Simulation summary

Task: estimate the rMS-RPBEl result for Mg$_{2}$ScY$_{3}$ (space group P4/mmm).
Answer: formation energy -0.05 eV/atom

Task: estimate the WC result for PbCd4Se5 (space group Imm2) (remark: doubtful: it includes the strain energy of another functional's geometry).
Answer: formation energy -0.48 eV/atom

Q: What does PBEsol give for MgAs2O6 (space group P-31m)?
A: The formation energy is -1.65 eV/atom.

Q: What does LDA give for ordered Mg$_{0.2}$Hg$_{0.8}$Se$_{0.8}$Te$_{0.2}$ (space group I-4m2)?
A: The formation energy is -0.37 eV/atom.